Computed values

- ordered Cs0.5Rb0.5H (space group P4/mmm, No. 123): PBEsol+D3(BJ) bulk modulus K 18 GPa
- MgY3Ga2 (space group P4/mmm, No. 123): DFT (PBEsol) bulk modulus K 60 GPa
- Cs2Rb2Mg4Sb3As (space group I4mm), on the lattice of Cs2K2Mg4Sb3As: HISS bulk modulus K 23 GPa
- Hf2VGe2 (space group P4/mbm, No. 127): DFT (PBEsol) bulk modulus K 158 GPa